Computed values

crystal & symmetry & system & method & remark & surface energy [J/m2] \\
\hline
TiSiO4(010) slab & Cmmm, no. 65 & t_film = 12.7 Å & rSCAN & doubtful: it includes the strain energy of another functional's geometry & 1.20 \\